When thermal ALD of CoAl on Al/Co-terminated CoAl(110) from CoCp(CO)2, then Al(N(CH3)2)3, then H2 (doses: 10 Pa for 2 s then 100 Pa for 10 s then 100 Pa for 10 s, with 5 s purges) is calculated with a mean-field microkinetic model on RPBE//rev-vdW-DF2 (worse than guessing on published processes) (remark: this model missed its lab check; the model has no sink for the precursor's carbon, so any that stays limits growth; no growth of CoAl, with solid Al2O3 favoured; that may be false, as this functional puts deposition too far uphill), the net growth per cycle of aluminum at a deposition temperature of 100 °C is 0.00 atoms/nm² and the net growth per cycle of cobalt at a deposition temperature of 100 °C is 0.00 atoms/nm². When the gas-phase reaction Si(nBu)(OMe)3 → Si(OMe)3 + nBu is calculated with a collision-limit estimate on ωB97M-V//PBE0-D3(BJ) (remark: not checked against measurements), the upper bound on log10(k∞/s⁻¹) at 200 °C is -23.6, the upper bound on log10(k∞/s⁻¹) at 300 °C is -15.9 and the upper bound on log10(k∞/s⁻¹) at 400 °C is -10.5. When a Cl atom (bonded to Si, and to Ru of the surface; one of 2 alike) of intact adsorbed SiHCl3 on clean RuAl(110) slab (at a coverage of 1.00/nm²) is calculated with PBEsol ΔSCF on r²SCAN+rVV10 geometries (remark: not checked against measurements; at best metastable, as a reacted form is lower), the Cl 2p3/2 binding energy plus the adsorbate-free surface's work function minus the 2p3/2 binding energy of Cl bonded to Si in gaseous SiHCl₃ is -1.24 eV. We ran LAK on r²SCAN geometries on an O atom (bonded to 1 Ga and 3 Zn; 3.45 Å from the defect) at an O vacancy (charge +2; the missing O was bonded to 1 Ga and 2 Zn; nearest metals Zn at 1.9 Å, Zn at 2.0 Å, Ga at 2.2 Å, Zn at 3.3 Å and Ga at 3.5 Å) in reduced-density amorphous InGaZnO₄ (ρ = 5.24 g cm⁻³) (remark: such values missed their lab check; a learned potential made the glass) and found that its electric quadrupole coupling constant C_Q of the O-17 nucleus is 1.73 MHz. When CrB-type ZrAl is calculated with RPBE (remark: not checked against measurements), the ballistic conductance per unit area across the (001) plane is 0.410 ×10¹⁵ S/m², the ballistic conductance per unit area across the (100) plane is 0.806 ×10¹⁵ S/m², the ballistic conductance per unit area across the (010) plane is 0.400 ×10¹⁵ S/m², the ballistic conductance per unit area across the (110) plane is 0.783 ×10¹⁵ S/m², the ballistic conductance per unit area across the (101) plane is 0.708 ×10¹⁵ S/m² and the ballistic conductance per unit area across the (011) plane is 0.410 ×10¹⁵ S/m². We ran r²SCAN-D4//ωB97M-V on the gas-phase reaction SnI4 + NH3 → SnI3(NH2) + HI (remark: not checked against measurements; the saddle lies below the separated products; the barrier from the reactants' complex may be much higher) and found that its single-step enthalpy of the transition state relative to separated reactants at 298 K is 70.2 kJ mol⁻¹. We ran r²SCAN+rVV10 on antipolar orthorhombic Pbca HfO₂ with cation fractions of 3.12% gadolinium and 3.12% niobium (unstressed, disorder represented by a single Hf₃₀GdNbO₆₄ quasirandom cell) (remark: not checked against measurements) and found that its shortest pseudocubic lattice parameter is 5.000 Å, its intermediate pseudo-cubic cell parameter is 5.056 Å and its max(a_pc, b_pc, c_pc) is 5.226 Å. When phosphorus on the Si sublattice at the Σ11 (113)[11̄0] symmetric tilt grain boundary in fluorite CoSi₂ (solute coverage 1.07 atoms/nm²) is calculated with r²SCAN + Landauer transport (remark: this method missed its lab check on pure metals' clean boundaries; may not be converged), the added area-specific resistance vs. the undoped boundary is 0.15 fΩ m², the areal resistance is 2.14 fΩ m², the electron reflection coefficient R (mean) is 63.1 % and the conductance per area from the Landauer formula is 0.2954 ×10¹⁵ S/m².